Within r²SCAN, GaSb (gallium antimonide) in F$\bar{4}$3m (in tension along [210], other stresses relaxed) is found to have a stiffness of the softest long-wavelength acoustic wave (at 20% tensile strain) of 3.6 GPa.

Within r²SCAN, an O atom (bonded to 2 Ga and 1 Zn; 2.92 Å from the defect) at an O vacancy (charge +2; the missing O was bonded to 3 Zn; nearest metals Zn at 2.1 Å, Zn at 2.7 Å, Zn at 2.7 Å, Ga at 3.2 Å and Zn at 3.3 Å) in gallium zinc oxide (amorphous, 1 Ga per 2 Zn) (remark: such values missed their lab check; a learned potential made the glass; includes a lasting rearrangement of the glass) is found to have a quadrupole coupling C_Q of ¹⁷O of 4.73 MHz and a field-gradient asymmetry η of 0.44.

The Mg-Mg pair (Mg$_\text{Al}$–Mg$_\text{Al}$) in θ-alumina (charge 0, spin 1, on the Al site with 6 O at a mean 1.93 Å and the Al site with 6 O at a mean 1.93 Å, about Ci symmetry, nucleus: Al with 4 O at 1.73 to 1.82 Å, 1.82 Å from the atom with the most spin, mean of 2 alike) was studied in HSE (remark: the isotropic part lacks core polarization), where its principal ²⁷Al hyperfine value (smallest in size) equals -9.96 MHz, its principal ²⁷Al hyperfine value (middle in size) equals -12.1 MHz and its principal ²⁷Al hyperfine value (largest in size) equals -12.2 MHz.

The etch step (*NH)Si(CH3)3 + H2O(g) → *NH2 + Si(CH3)3(OH)(g) (H2O breaking the last Si-N back bond) on α-cristobalite SiO$_2$(101) surface with 4.9 single silanols/nm² (1.63 nm² cell) was studied in HSE06-D3(BJ)//r²SCAN+rVV10 (remark: not checked against measurements; a better way to the gas may need less), where its desorption energy of the gaseous product equals 0.68 eV.

Within r²SCAN+rVV10, polar Pca2₁ ZrO$_2$ containing Al on 12.5% of cation sites together with compensating O-site vacancies on 3.12% of O sites ((111) film at 0% biaxial strain, one quasi-random Zr28Al4O62 cell) (remark: the polar phase is strongly distorted) is found to have a mean Bader charge of Al of 2.59 e, a mean Bader charge of Zr of 2.68 e and a mean Bader charge of O of -1.38 e.

Within HSE, a regular Si-Si bond site near the interface in model 3 of the SiO$_2$/Si(001) stack (1.6 Å into the Si from interface 1, total charge 0, reaction: Si-Si + HCl → Si-Cl + H-Si) (remark: one path at one site in one model; more than one step, with one saddle converged; not checked against measurements) is found to have a forward barrier of 1.50 eV and a reverse barrier of 1.00 eV.

the gas-phase protolysis In(OH)Cl2 + H2O → In(OH)2Cl + HCl was studied in ωB97M-V//ωB97X-D3(BJ), where its reaction enthalpy at 298 K equals 79.6 kJ/mol, its Gibbs energy of reaction at 100 °C and 1 bar equals 83.2 kJ/mol, its Gibbs energy of reaction at 200 °C and 1 bar equals 83.9 kJ/mol, its Gibbs energy of reaction at 300 °C and 1 bar equals 84.4 kJ/mol and its Gibbs energy of reaction at 400 °C and 1 bar equals 84.8 kJ/mol.

Within HSE06 at r²SCAN's lattice, Al on Zn's site in ZnTe in F-43m (charge +1, Td symmetry) is found to have a mean distance from Al to 4 Te neighbours (for the defect's Al, 64-site cell, one k-point) of 2.633 Å.

interstitial C close to the interface of a nitrided SiO$_2$ layer on 4H-SiC(11$\bar{2}$0) (0.1 Å into the amorphous SiO2 from interface 2, bonded to 1 H + 1 N + 1 Si at charge +2, bonded to 1 O + 2 Si at charge -2) was studied in HSE (remark: one site in one model; the defect moves or rebonds away from this site), where its net spin moment (charge state +2) equals 0.00 μB, its length of the C atom's shortest bond, to H (charge state +2) equals 1.106 Å and its intrinsic atomic orbital (IAO) charge of the C atom (charge state +2) equals -0.17 e.

An O atom (bonded to 2 In and 1 Ga; 3.84 Å from the defect) at an O vacancy with one H 3.1 Å away (charge -1; as H on metal; the missing O was bonded to 3 Ga; the metals nearest to the vacant site are Ga at 1.6 Å, Ga at 2.3 Å, Ga at 2.6 Å, Ga at 3.0 Å and Zn at 3.2 Å) in amorphous phase of In-Ga-Zn-O with 1:4:1 cation stoichiometry was studied in r²SCAN (remark: not checked against measurements; a learned potential made the glass; it may ionize in a larger cell; metals trap two of the electrons, and in HSE06 such forms are almost never as stable as charge +1; includes a lasting rearrangement of the glass; without the cell's charged background, about 0.2 eV higher per unit of positive charge; with the core hole its sign may differ), where its initial-state O 1s binding-energy shift (relative to its element's mean in the defect-free film) equals -0.23 eV and its initial-state O 1s binding-energy shift (relative to the same atom without the defect) equals -0.10 eV.

Within HSE, Sn on Hf's site next to Ta on Hf's site in monoclinic HfO2 in P21/c (charge 0, spin 1/2, about C1 symmetry, nucleus: Ta with 7 O at 1.92 to 2.21 Å, part of the defect, 3.45 Å from the atom with the most spin) (remark: transition-metal guests' couplings missed their lab check; this charge is never the stable one; much of the isotropic part may be the PAW potential's error; the PAW potential made test molecules' isotropic parts too large; the orbital term is left out, and may be large; the isotropic part lacks core polarization; in a test radical the isotropic part was over 25% off the all-electron value) is found to have an isotropic ¹⁸¹Ta hyperfine coupling a of -62.1 MHz.

Interstitial Fe in Al8SbAs7 in F-43m (an ordered alloy) was studied in HSE (remark: a lower state may be missing; this method missed its lab check), where its lowest stable charge equals 0.00 e.

the wet-etch step in which aqueous OH⁻ breaks the Si-N bond of the SiBN cluster model SiF$_3$-NHBH$_2$ (3 further explicit waters, etchant at 1 mol/L, associative path) was studied in LC-ωPBE-D3(BJ)/SMD//B3LYP-D4 (remark: this method missed its lab check; the change with temperature is unreliable; ωB97M-V's Si-N barriers are far below those from measured etch rates), where its log10 of the Eyring rate per bond in s⁻¹ (80 °C, 1 mol/L of etchant) equals -1.1.

SiH$_3$N(CH$_3$)$_2$(a) → SiH$_2$N(CH$_3$)$_2$(a) + H(a) on Si-terminated t-MoSi$_2$(112) predosed to a coverage of 6.5 Br atoms/nm² (1.24 nm² cell) was studied in optB88-vdW//rev-vdW-DF2 (remark: the same calculation in rev-vdW-DF2 missed its lab check on clean surfaces' barriers; the layer has a lower arrangement that the search missed; the surface itself rearranges), where its energy of the transition state relative to the gas-phase reactant equals 0.50 eV and its energy of the transition state less that on the clean surface, both relative to the gas equals 1.33 eV.

Within r²SCAN, the N-N pair (N$_\text{O}$–N$_\text{O}$) in cubic yttrium oxide in Ia$\bar{3}$ (charge +1, C2 symmetry, local vibrational mode: the only one, mainly a stretch of N-N) (remark: its lab check passed, but had no case like this) is found to have a harmonic wavenumber of 1062 cm-1 and a harmonic wavenumber (¹⁵N in place of ¹⁴N at both of the defect's N) of 1027 cm-1.

Within ωB97M-V with measured sublimation enthalpies, Ni(CO)$_4$ (g) + 4 H$_2$O$_2$ (g) = Ni (s) + 4 CO$_2$ (g) + 4 H$_2$O (g) (remark: this method missed its lab check) is found to have a reaction enthalpy at 298 K of -15.21 eV.

Within HSEsol, the Be–vacancy pair (Vac$_\text{C}$–Be$_\text{C}$) in cubic diamond (carbon) (in its lowest form at each charge) is found to have a lowest principal value of the elastic dipole (positive if it expands the crystal) (charge -1, Fermi level at the valence band top) of -16.5 eV, a middle principal value of the elastic dipole (positive if it expands the crystal) (charge -1, Fermi level at the valence band top) of 5.8 eV and a highest principal value of the elastic dipole (positive if it expands the crystal) (charge -1, Fermi level at the valence band top) of 16.3 eV.

the reaction Si(CH3)2(N(C(CH3)(NCH(CH3)2))(CH(CH3)2))* → Si(CH3)(N(C(CH3)(NCH(CH3)2))(CH(CH3)2))* + CH3* on Co(0001) was studied in RPBE//rev-vdW-DF2, where its activation barrier from the adsorbed reactant equals 1.36 eV.

Within r²SCAN, an O atom (bonded to 3 Ga; 3.92 Å from the defect) at interstitial H (charge -1; as a hydroxyl; nearest metals Ga at 2.4 Å, Zn at 2.7 Å, Ga at 2.7 Å, Ga at 3.0 Å and Zn at 3.1 Å) in gallium zinc oxide (amorphous, 2 Ga per 1 Zn) (remark: such values missed their lab check; a learned potential made the glass; metals trap two of the electrons) is found to have a quadrupole coupling C_Q of ¹⁷O of 5.85 MHz and a field-gradient asymmetry η of 0.32.

An O atom (bonded to 1 In and 3 Zn; 3.17 Å from the defect) at an O vacancy holding one H (charge -1; as H on metal; the missing O was bonded to 2 In and 2 Zn; nearest metals Zn at 1.9 Å, In at 1.9 Å, Zn at 2.1 Å, In at 2.4 Å and Zn at 2.7 Å) in amorphous In-Zn oxide (In:Zn = 1:3) was studied in HSE06 on r²SCAN geometries (remark: such values missed their lab check; a learned potential made the glass; it may ionize in a larger cell; metals trap two of the electrons, and in HSE06 such forms are almost never as stable as charge +1), where its quadrupole coupling C_Q of ¹⁷O equals 1.33 MHz.

An O atom (neighbours Ga at 1.84 Å (which has 4 O), Ga at 1.89 Å (4 O), Ga at 1.92 Å (4 O)) in InGaZnO$_4$ in a low-density amorphous state at 4.75 g/cm³ (defect-free, quenched sample 7, 1 eV broadening, energy scale calibrated to ZnO's measured peak) was studied in LAK with a full core hole on r²SCAN geometries (remark: not checked against measurements; a learned potential made the glass), where its peak cross-section of the O K-edge absorption (the only peak) equals 1.31 Mb.

Within rev-vdW-DF2, CoCl2 adsorbed on Si-terminated CoSi2(111) precovered with 5.4 Co per nm² (1.12 nm² cell) is found to have a shortest bond from adsorbate Co to surface Co of 2.46 Å, a shortest bond from adsorbate Co to surface Si of 2.63 Å, a shortest bond from adsorbate Cl to surface Co of 2.25 Å and a Co-Cl bond length within the adsorbate of 2.28 Å.

Within PBEsol on HSE06 geometries, the C-Al pair (C$_\text{Si}$–Al$_\text{Si}$) in 4H-silicon carbide (4H polytype, charge 0, spin 1/2, on the quasi-cubic site of Si and the quasi-cubic site of Si, about C1 symmetry, nucleus: C with 1 C at 1.68 Å and 3 Si at 1.93 to 1.94 Å, 2.6 Å from the atom with the most spin) is found to have an isotropic ¹³C hyperfine coupling a of 16.6 MHz, an axial ¹³C hyperfine coupling b (A∥ = a + 2b) of 4.65 MHz and a net spin on the atom (in its Voronoi cell) of 0.042 electrons.

Within LAK on r²SCAN geometries, an O atom (bonded to 3 Ga; 2.56 Å from the defect) at an O vacancy with one H 2.2 Å away (charge -1; as H on metal; the missing O was bonded to 2 Ga and 1 Zn; the metals nearest to the vacant site are Ga at 1.6 Å, Ga at 1.7 Å, Zn at 2.4 Å, Ga at 3.0 Å and Ga at 3.1 Å) in gallium zinc oxide (amorphous, 5 Ga per 1 Zn) (remark: such values missed their lab check; a learned potential made the glass; metals trap two of the electrons) is found to have a quadrupole coupling C_Q of ¹⁷O of 4.38 MHz.

Within DD-PBE0 on HSE06 geometries, Na on Mg's site next to Na on Mg's site in MgO in Fm-3m (charge -1, spin 1/2, about C2v symmetry, nucleus: Mg with 6 O at 2.07 to 2.19 Å, 2.19 Å from the atom with the most spin, mean of 2 alike) (remark: HSE06, which gave the structure, may spread the hole too far; the isotropic part lacks core polarization) is found to have an isotropic ²⁵Mg hyperfine coupling a of 1.69 MHz and an axial ²⁵Mg hyperfine coupling b (A∥ = a + 2b) of -0.25 MHz.

gaseous Sb(OH) (name: hydroxoantimony) was studied in G0W0@ωB97X-D3(BJ)//ωB97X-D3(BJ) (remark: not checked against measurements), where its binding energy of occupied level 1 (counted from the highest, with levels of like energy grouped) equals 8.2 eV, its binding energy of occupied level 2 (counted from the highest, with levels of like energy grouped) equals 8.6 eV, its binding energy of occupied level 3 (counted from the highest, with levels of like energy grouped) equals 11.6 eV, its binding energy of occupied level 4 (counted from the highest, with levels of like energy grouped) equals 11.7 eV, its binding energy of occupied level 5 (counted from the highest, with levels of like energy grouped) equals 12.4 eV and its binding energy of occupied level 6 (counted from the highest, with levels of like energy grouped) equals 12.5 eV.

the reaction Al(acac)Cl* → AlCl* + acac* on Al-terminated NiAl(100) (acac: acetylacetonate) was studied in r²SCAN+rVV10//rev-vdW-DF2 (remark: this method puts whole depositions too far uphill), where its reaction energy (each species adsorbed separately) equals 0.29 eV.

Within GGA-PBEsol, random substitution of aluminum by nickel in Al$_3$Ni$_5$ in Cmmm (6.2 per 100 lattice sites, or 17% of the Al sites, begun with parallel moments) is found to have a density of states at the Fermi level of 0.51 states/(eV atom).

The vacancy-Sb pair (Vac$_\text{O}$–Sb$_\text{Ge}$) in rutile germanium dioxide in P4$_2$/mnm (charge +1, atom: Sb with 5 O at 2.00 to 2.11 Å, part of the defect) was studied in HSE06 ΔSCF on r²SCAN geometries (remark: such values missed their lab check, which had only other elements), where its core-level Sb 3d binding-energy shift (relative to Sb on Ge's site at charge +1) equals -1.15 eV.

An O atom (bonded to 1 In and 3 Zn at 1.85 to 2.18 Å) in amorphous phase of In-Ga-Zn-O with 1:3:6 cation stoichiometry (defect-free, quenched sample 8) was studied in HSE06 on r²SCAN geometries (remark: such values missed their lab check; a learned potential made the glass), where its quadrupole coupling C_Q of ¹⁷O equals -1.58 MHz.

Within ωB97M-V//ωB97X-D3(BJ), gaseous Pt(CO)2(thf) (name: dicarbonyl(tetrahydrofuran)platinum) is found to have a C 2p share of the extra electron's orbital in the fragmented anion of 64 %, a O 2p share of the extra electron's orbital in the fragmented anion of 23 %, a share of the extra electron's orbital in the fragmented anion that lies outside the free atoms' occupied shells of 13 % and a root-mean-square radius of the extra electron's orbital in the fragmented anion of 2.4 Å.

Within r²SCAN on r²SCAN+rVV10 geometries, HfS$_2$ in space group P-3m1 doped to 3.1×10²⁰ cm⁻³ with V on the Hf sublattice (2.08% of sites) (bulk layered crystal, periodic array of neutral dopants, at the undoped r2SCAN+rVV10 lattice, no spin-orbit coupling) (remark: not checked against measurements) is found to have a shift of the valence band edge on doping (aligned at the host's cores) of 0.009 eV, a spectral weight kept by the valence band edge of 100 %, a share of the valence band edge on V of 0.1 %, a spin splitting of the valence band edge (minority minus majority) of -0.002 eV, a shift of the conduction band edge on doping (aligned at the host's cores) of 0.025 eV and a spectral weight kept by the conduction band edge of 80 %.